DFT results

Calculations on CrCoGe [P63/mmc] with HSEsol yield a mean density of states in a window of roughly ±0.4 eV centred on EF of 0.391 states/eV per atom, a spin polarization near the Fermi level of 15.22 % and a largest local magnetic moment (spin contribution) of 3.129 Bohr magnetons.

With TASK, we obtain for a neutral N vacancy (site 2 of 2) in Zr8Ga4CN3 [P-3m1] (48-atom cell) a mean density of states in a window of roughly ±0.4 eV centred on EF of 0.359 states/eV per atom.

With r2SCAN meta-GGA, we obtain for the point defect Ga_Au in AuBa5Rh2 [Fmmm] (1 of 4 replaced) a mean density of states in a window of roughly ±0.4 eV centred on EF of 0.642 states/eV per atom.

Calculations on the point defect Te_Se (site 3 of 3) in Mo3NbS2Se6 [P-6m2] (1 of 18 replaced) with GAM yield a mean density of states in a window of roughly ±0.4 eV centred on EF of 0.211 states/eV per atom.

With mBEEF, we obtain for a neutral B interstitial in YNiGe [Pnma] (24-atom cell) a mean density of states in a window of roughly ±0.4 eV centred on EF of 0.466 states/eV per atom.

With r2SCAN+SOC, we obtain for the point defect W_Al^{0} (next to 6 Al and 6 Ti) in Al2C2Ti3W [P3m1] (cell size N_atoms = 32) a mean density of states in a window of roughly ±0.4 eV centred on EF of 0.455 states/eV per atom.

Calculations on the point defect V_Se^{0} (site 2 of 3) in Nb2PdSe6 [C2/m] (cell size N_atoms = 27) with HISS yield a mean density of states in a window of roughly ±0.4 eV centred on EF of 0.148 states/eV per atom.

With DFT (PBEsol), we obtain for Pt2Ni3CuAl6 [Cm] a mean density of states in a window of roughly ±0.4 eV centred on EF of 0.310 states/eV per atom.

Calculations on the point defect V_Ga^{0} (site 2 of 8) in Ga8N3P3Sb2 [Pm] (cell size N_atoms = 32) with HSE06 hybrid DFT yield a mean density of states in a window of roughly ±0.4 eV centred on EF of 0.086 states/eV per atom.

Calculations on the point defect Nb_Ti in RhTi2 [I4/mmm] (x_Nb = 10%) with r2SCAN meta-GGA yield a mean density of states in a window of roughly ±0.4 eV centred on EF of 0.564 states/eV per atom.

With r2SCAN meta-GGA, we obtain for Mg2Pd10AlGa3 [Amm2] a mean density of states in a window of roughly ±0.4 eV centred on EF of 0.338 states/eV per atom and an energy relative to the composition-weighted average of MgPd5Al2 and MgPd5Ga2 in their I4/mmm forms of -0.018 meV atom⁻¹.

Calculations on the point defect Zn_Nb in 1T-niobium disulphide (1 of 9 replaced) with vdW-DF-C09 yield a mean density of states in a window of roughly ±0.4 eV centred on EF of 0.446 states/eV per atom.

With r2SCAN meta-GGA, we obtain for the point defect Nb_Ti in GaIr4TiZn2 [P4/mmm] (1 of 4 replaced) a mean density of states in a window of roughly ±0.4 eV centred on EF of 0.172 states/eV per atom.

With HSE06 hybrid DFT, we obtain for the point defect P_N in calcium nickel nitride [P42/mmc] (1 of 8 replaced) a mean density of states in a window of roughly ±0.4 eV centred on EF of 0.337 states/eV per atom.

With MS0, we obtain for the point defect Zn_Fe in fct iron platinum (x_Zn = 12.5%) a mean density of states in a window of roughly ±0.4 eV centred on EF of 0.529 states/eV per atom, a spin polarization near the Fermi level of -41.60 %, a cell spin magnetic moment of 25.09 Bohr magnetons and a largest local magnetic moment (spin contribution) of 3.310 Bohr magnetons.

Calculations on ordered Hf3.75Ti0.25ZnGeC2 [P3m1] with MS-PBEl yield a mean density of states in a window of roughly ±0.4 eV centred on EF of 0.424 states/eV per atom.